First-principles data

formula & symmetry & system & theory & remark & result & experimental value \\
\hline
Cd$_2$SiTe$_4$ & I$\bar{4}$2m & - & GAM & - & lowest optical phonon at the zone centre (negative if imaginary) 39.78 cm⁻¹; mean electronic relative permittivity 7.930; long-wavelength refractive index (mean over directions) 2.816; birefringence (extraordinary less ordinary index) 0.031 & - \\
Ba2Mn2FeCoP4 & C222 & at 3 GPa & GGA-PBEsol & - & lowest optical phonon at the zone centre (negative if imaginary) 100.9 cm⁻¹ & - \\
ordered Ga$_{0.25}$Sc$_{0.25}$Al$_{0.5}$N & Cm & - & r²SCAN & - & lowest optical phonon at the zone centre (negative if imaginary) 169.6 cm⁻¹; mean electronic relative permittivity 6.475; long-wavelength refractive index (mean over directions) 2.545 & - \\
CBiO$_3$ & R$\bar{3}$m & - & HSE06+D3 & - & lowest optical phonon at the zone centre (negative if imaginary) 35.81 cm⁻¹ & - \\
Ca2InGaN2 & P4mm & - & LDA & - & lowest optical phonon at the zone centre (negative if imaginary) 108.6 cm⁻¹ & - \\
B11 TiCu & - & -2.4% biaxial strain in the (100) plane & GGA-PBEsol & - & lowest optical phonon at the zone centre (negative if imaginary) 181.2 cm⁻¹ & - \\
ThCr2Si2-type SrCo$_2$Si$_2$ & - & - & PET-OMat-S (machine-learned potential) & - & lowest optical phonon at the zone centre (negative if imaginary) 150.0 cm⁻¹ & - \\
CaSiTeO$_6$ & P$\bar{6}$c2 & +1.5% uniaxial strain along [0001] & GGA-PBEsol & - & lowest optical phonon at the zone centre (negative if imaginary) 59.04 cm⁻¹; mean electronic relative permittivity 3.468; long-wavelength refractive index (mean over directions) 1.862; birefringence (extraordinary less ordinary index) -0.175 & - \\
KScTe$_2$ & P6$_3$/mmc & on the lattice of RbScTe2 & LDA & - & lowest optical phonon at the zone centre (negative if imaginary) 28.61 cm⁻¹ & - \\
ordered Mg$_{0.25}$Cd$_{0.75}$S & R3m & -3% biaxial strain in the (10-10) plane & HSE & - & lowest optical phonon at the zone centre (negative if imaginary) 32.64 cm⁻¹ & - \\
TiRuIrGa & F-43m & - & LDA & - & lowest optical phonon at the zone centre (negative if imaginary) 200.7 cm⁻¹ & - \\
Cd2HfO4 & C2/m & - & HSE & - & lowest optical phonon at the zone centre (negative if imaginary) 66.08 cm⁻¹ & - \\
Li$_4$SrBi$_2$ & R$\bar{3}$m & - & PET-OMAD-S (machine-learned potential) & - & lowest optical phonon at the zone centre (negative if imaginary) 47.97 cm⁻¹ & - \\
Ti$_4$PtLi & P4/mmm & - & PET-OMat-S (machine-learned potential) & - & lowest optical phonon at the zone centre (negative if imaginary) 104.6 cm⁻¹ & - \\
CdSiF$_6$ & R$\bar{3}$ & - & r²SCAN & - & lowest optical phonon at the zone centre (negative if imaginary) 122.7 cm⁻¹ & - \\
ordered YAgSe$_{1.5}$S$_{0.5}$ & Cm & at 2 GPa & GGA-PBEsol & - & lowest optical phonon at the zone centre (negative if imaginary) 56.34 cm⁻¹; mean electronic relative permittivity 8.747; long-wavelength refractive index (mean over directions) 2.958 & - \\
RuCuBi$_2$O$_6$ & R3 & at 6 GPa & GGA-PBEsol & not the ground state & lowest optical phonon at the zone centre (negative if imaginary) 88.41 cm⁻¹ & - \\
F3Li2Rb & I4/mmm & - & PET-MAD-S 1.6 (machine-learned potential) & - & lowest optical phonon at the zone centre (negative if imaginary) 114.0 cm⁻¹ & - \\
CaCu$_4$P$_2$ & R$\bar{3}$m & -0.5% biaxial strain in the (0001) plane & GGA-PBEsol & - & lowest optical phonon at the zone centre (negative if imaginary) 97.44 cm⁻¹ & - \\
MgFeF6 & R-3 & +1.6% biaxial strain in the (0001) plane & PET-OMat-S (machine-learned potential) & - & lowest optical phonon at the zone centre (negative if imaginary) 96.03 cm⁻¹ & - \\
BaLaHf$_2$O$_6$ & P4/mmm & - & GGA-PBEsol & - & lowest optical phonon at the zone centre (negative if imaginary) -59.73 cm⁻¹ & - \\
NaMg$_2$AlSe$_4$ & I$\bar{4}$2m & - & GGA-PBEsol & - & lowest optical phonon at the zone centre (negative if imaginary) 63.04 cm⁻¹; mean electronic relative permittivity 4.762; mean lattice thermal conductivity at 300 K 2.818 W/(m K); lattice thermal conductivity across the c axis at 300 K 2.980 W/(m K); lattice thermal conductivity along the c axis at 300 K 2.495 W/(m K); mean lattice thermal conductivity at 300 K with a single isotope of each element 2.858 W/(m K) & - \\
ordered Mg$_{0.5}$Hg$_{0.5}$Se$_{0.75}$Te$_{0.25}$ & R3m & - & PET-OMAD-S (machine-learned potential) & - & lowest optical phonon at the zone centre (negative if imaginary) 17.65 cm⁻¹ & - \\
cubic monocalcium silicate perovskite & - & +2% uniaxial strain along [001] & GGA-PBEsol & - & lowest optical phonon at the zone centre (negative if imaginary) 201.0 cm⁻¹; mean electronic relative permittivity 3.836; long-wavelength refractive index (mean over directions) 1.959; birefringence (extraordinary less ordinary index) 0.011 & unstrained CaSiO3 (phase not stated): refractive index 1.62; unstrained CaSiO3 (wollastonite, triclinic, P-1): size of the birefringence 0.014 (at 589 nm, natural mineral) \\
BaCa2La & P4/mmm & - & BLYP & doubtful: it relaxed to a cell whose proportions differ from the given one's by over 8% & lowest optical phonon at the zone centre (negative if imaginary) 54.47 cm⁻¹ & - \\
LaAuZn & P-6m2 & - & r²SCAN & - & lowest optical phonon at the zone centre (negative if imaginary) 87.91 cm⁻¹ & - \\
ordered W$_{0.75}$Mo$_{0.25}$C & Amm2 & - & PET-MAD-S 1.6 (machine-learned potential) & - & lowest optical phonon at the zone centre (negative if imaginary) 166.0 cm⁻¹ & - \\
YB$_2$ (yttrium diboride) & I4/mmm & - & GGA-PBEsol & - & lowest optical phonon at the zone centre (negative if imaginary) 216.1 cm⁻¹ & - \\
SnC (tin monocarbide) & R3m & - & GGA-PBEsol & - & lowest optical phonon at the zone centre (negative if imaginary) 49.90 cm⁻¹ & - \\
Li$_2$TlBiBr$_6$ & R$\bar{3}$ & - & GGA-PBEsol & - & lowest optical phonon at the zone centre (negative if imaginary) 32.33 cm⁻¹; mean electronic relative permittivity 4.187; long-wavelength refractive index (mean over directions) 2.046 & - \\
ordered Mg$_{0.4}$Zn$_{0.6}$S & I$\bar{4}$m2 & - & GGA-PBEsol & - & lowest optical phonon at the zone centre (negative if imaginary) 55.78 cm⁻¹; mean electronic relative permittivity 5.239; long-wavelength refractive index (mean over directions) 2.289; birefringence (extraordinary less ordinary index) -0.036 & - \\
Cs3Li3P2 & R-3m & on the lattice of Cs3Li3As2 & WC & - & lowest optical phonon at the zone centre (negative if imaginary) 36.34 cm⁻¹ & - \\